Simulation summary

According to r2SCAN, CaZr(PO4)2 (space group C2/m) has an electrons per atom (filled shells, Zr 4d) of 1.7, a band centre from the valence band top (filled shells, Zr 4d) of -4.21 eV, an electrons per atom (filled shells, P 3p) of 1.0, a band centre from the valence band top (filled shells, P 3p) of -5.03 eV, an electrons per atom (filled shells, O 2p) of 5.0 and a band centre from the valence band top (filled shells, O 2p) of -2.80 eV.
According to r2SCAN+U, Li2CeYF8 (space group I-4) has an electrons per atom (filled shells, F 2p) of 5.6 and a band centre from the valence band top (filled shells, F 2p) of -5.64 eV.
At the r2SCAN level, LaZrGe (space group I4/mmm, tetragonal) shows an electrons per atom (filled shells, La 5d) of 2.1, a band centre from the Fermi level (filled shells, La 5d) of -1.54 eV, an electrons per atom (filled shells, La 4f) of 0.1, a band centre from the Fermi level (filled shells, La 4f) of -1.19 eV, an electrons per atom (filled shells, Zr 4d) of 3.0 and a band centre from the Fermi level (filled shells, Zr 4d) of -1.56 eV.
At the r2SCAN level, Sr2InO3F (space group P4/nmm) shows an electrons per atom (filled shells, F 2p) of 5.8 and a band centre from the valence band top (filled shells, F 2p) of -4.23 eV.
At the r2SCAN+rVV10 level, C28H28Br2Cd2N4O10 (space group P-1) shows an electrons per atom (filled shells, N 2p) of 3.5, a band centre from the valence band top (filled shells, N 2p) of -4.80 eV, an electrons per atom (filled shells, H 1s) of 0.6, a band centre from the valence band top (filled shells, H 1s) of -5.63 eV, an electrons per atom (filled shells, Cd 4d) of 10 and a band centre from the valence band top (filled shells, Cd 4d) of -6.47 eV.
At the r2SCAN level, CdGa2TeO6 (space group C2/c, monoclinic) shows an electrons per atom (filled shells, Te 5s) of 1.5, a band centre from the valence band top (filled shells, Te 5s) of -8.41 eV, an electrons per atom (filled shells, Te 5p) of 1.8, a band centre from the valence band top (filled shells, Te 5p) of -4.58 eV, an electrons per atom (filled shells, O 2p) of 5.0 and a band centre from the valence band top (filled shells, O 2p) of -2.75 eV.
At the r2SCAN+rVV10 level, BaBiAlSe4 (space group P21/m, monoclinic) shows an electrons per atom (filled shells, Ba 5p) of 6.0, a band centre from the valence band top (filled shells, Ba 5p) of -12.77 eV, an electrons per atom (filled shells, Bi 6s) of 2.0, a band centre from the valence band top (filled shells, Bi 6s) of -10.19 eV, an electrons per atom (filled shells, Bi 6p) of 2.2 and an electrons per atom (filled shells, Al 3p) of 1.8.
At the r2SCAN+U level, Cr4OF11 (space group P2, monoclinic) shows an electrons per atom (filled shells, Cr 3d) of 3.8, a band centre from the valence band top (filled shells, Cr 3d) of -2.85 eV, an electrons per atom (filled shells, O 2p) of 4.6, a band centre from the valence band top (filled shells, O 2p) of -3.28 eV, an electrons per atom (filled shells, F 2p) of 5.6 and a band centre from the valence band top (filled shells, F 2p) of -4.36 eV.
At the r2SCAN level, ordered Ni2Ge0.5Si0.5 (space group Pnma, orthorhombic) shows an electrons per atom (filled shells, Ni 3d) of 8.9, a band centre from the Fermi level (filled shells, Ni 3d) of -2.18 eV, an electrons per atom (filled shells, Ge 4s) of 1.5, a band centre from the Fermi level (filled shells, Ge 4s) of -9.70 eV, an electrons per atom (filled shells, Ge 4p) of 3.1 and a band centre from the Fermi level (filled shells, Ge 4p) of -4.38 eV.
At the r2SCAN level, ordered Sn0.2Ge0.8Se (space group C2/m, monoclinic) shows an electrons per atom (filled shells, Se 4p) of 4.4 and a band centre from the Fermi level (filled shells, Se 4p) of -3.81 eV.
At the r2SCAN+U level, La2CoSnO6 (space group P21/c, monoclinic) shows an electrons per atom (filled shells, La 5d) of 1.1, a band centre from the valence band top (filled shells, La 5d) of -3.08 eV, an electrons per atom (filled shells, La 4f) of 0.2, a band centre from the valence band top (filled shells, La 4f) of -2.21 eV, an electrons per atom (filled shells, Co 3d) of 7.2 and a band centre from the valence band top (filled shells, Co 3d) of -2.52 eV.
According to r2SCAN+rVV10, SrSnS2 (space group P4/mmm, tetragonal) has an electrons per atom (filled shells, Sn 5s) of 1.9, a band centre from the valence band top (filled shells, Sn 5s) of -6.45 eV, an electrons per atom (filled shells, Sn 5p) of 1.7, an electrons per atom (filled shells, S 3p) of 5.0 and a band centre from the valence band top (filled shells, S 3p) of -3.45 eV.
According to r2SCAN, BiTh2N2 (space group I4/mmm) has an electrons per atom (filled shells, Th 5f) of 0.6, a band centre from the Fermi level (filled shells, Th 5f) of -2.18 eV, an electrons per atom (filled shells, N 2p) of 3.8 and a band centre from the Fermi level (filled shells, N 2p) of -2.87 eV.
At the r2SCAN level, Y5TiAs6 (space group C2/m, monoclinic) shows an electrons per atom (filled shells, Y 4d) of 2.0, an electrons per atom (filled shells, Ti 3d) of 2.7, a band centre from the Fermi level (filled shells, Ti 3d) of -2.52 eV, an electrons per atom (filled shells, As 4s) of 1.5, a band centre from the Fermi level (filled shells, As 4s) of -10.90 eV and an electrons per atom (filled shells, As 4p) of 4.0.
According to r2SCAN, LaRhAsO (space group P4/nmm) has an electrons per atom (filled shells, La 5d) of 1.3, a band centre from the Fermi level (filled shells, La 5d) of -4.47 eV, an electrons per atom (filled shells, La 4f) of 0.2, a band centre from the Fermi level (filled shells, La 4f) of -3.64 eV, an electrons per atom (filled shells, Rh 4d) of 8.2 and a band centre from the Fermi level (filled shells, Rh 4d) of -3.32 eV.
At the r2SCAN level, HfTaCr (space group Imma, orthorhombic) shows an electrons per atom (filled shells, Hf 5d) of 3.0, a band centre from the Fermi level (filled shells, Hf 5d) of -1.45 eV, an electrons per atom (filled shells, Ta 5d) of 4.1, a band centre from the Fermi level (filled shells, Ta 5d) of -1.76 eV, an electrons per atom (filled shells, Cr 3d) of 5.0 and a band centre from the Fermi level (filled shells, Cr 3d) of -1.79 eV.